Ba2CuP2 [No. 12] | vdW-DF-cx | net magnetic moment μ 0.0 Bohr magnetons per atom
W2AlB2 [No. 59] | DFT (r2SCAN) | net magnetic moment μ 0.0 Bohr magnetons per atom
Ni2CuZn2Si [No. 123] | DFT (PBEsol) | net magnetic moment μ 0.0 Bohr magnetons per atom
RhSiSe3 [R-3] | r2SCAN+rVV10 | net magnetic moment μ 0.0 Bohr magnetons per atom
Ca13Cd4O17 [No. 123] | LAK | net magnetic moment μ 0.0 Bohr magnetons per atom
HgAl2GeAs4 [No. 121] | r2SCAN+rVV10 | net magnetic moment μ 0.0 Bohr magnetons per atom
CsSc6Zr3Te12 [No. 189] | r2SCAN+rVV10 | net magnetic moment μ 0.0 Bohr magnetons per atom
Dy2NiSn6 [No. 225] | DFT (r2SCAN) (remark: 4f moments left out) | net magnetic moment μ 0.0 Bohr magnetons per atom
cubic BaSnO3 [Pm-3m] | r2SCAN+rVV10 | net magnetic moment μ 0.0 Bohr magnetons per atom
UNF3 [No. 167] | r2SCAN+rVV10 | net magnetic moment μ 0.0 Bohr magnetons per atom
Al2Si2O7 [C2/c] | DFT (r2SCAN) | net magnetic moment μ 0.0 Bohr magnetons per atom
molybdic oxide (MoO3) [No. 122] | DFT (r2SCAN) | net magnetic moment μ 0.0 Bohr magnetons per atom
Ag3(BF4)Te [No. 215] | r2SCAN+rVV10 | net magnetic moment μ 0.0 Bohr magnetons per atom
Li6CdGe3Te2Se4S4 [C2] | DFT (r2SCAN) | net magnetic moment μ 0.0 Bohr magnetons per atom
Ti6PdAu [No. 210] | DFT (r2SCAN) (remark: the magnetic order is undecided) | net magnetic moment μ 0.0 Bohr magnetons per atom
Au2Ti6N5 [R-3m] | DFT (r2SCAN) | net magnetic moment μ 0.0 Bohr magnetons per atom
LiMgRuIrSi2 [P2221] | DFT (r2SCAN) | net magnetic moment μ 0.0 Bohr magnetons per atom
Mg2ZnTe3 [No. 58] | r2SCAN+rVV10 | net magnetic moment μ 0.0 Bohr magnetons per atom
strontium metaborate (SrB2O4) [No. 14] | hybrid DFT (HSE06) | net magnetic moment μ 0.0 Bohr magnetons per atom
Mg2ZnAs2 [No. 156] | DFT (r2SCAN) | net magnetic moment μ 0.0 Bohr magnetons per atom
FeCo3Pt2 [No. 13] | DFT (r2SCAN) | net magnetic moment μ 1.6 Bohr magnetons per atom
Cu6PtO8 [No. 71] | r2SCAN+U | net magnetic moment μ 0.0 Bohr magnetons per atom
Sr2Th2GeSe3 [No. 139] | DFT (r2SCAN) | net magnetic moment μ 0.0 Bohr magnetons per atom
Sm3Ru2In [No. 63] | rev-vdW-DF2 (remark: 4f moments left out) | net magnetic moment μ 0.0 Bohr magnetons per atom